First-principles data

Formula  Space group  System  Theory  Cell volume per atom [Å³ per atom]
CdTaVO6  P-1  -  PBE+U  13.1
TiAgGe  I4/mmm  -  PET-OMat-S (machine-learned potential)  17.1
CuBiS3  R3c  at 6 gigapascals  rev-vdW-DF2  19.1
CaMgFeH6  F-43m  biaxial ε∥ = -0.75%, (110) plane  SevenNet-0 (machine-learned potential)  8.5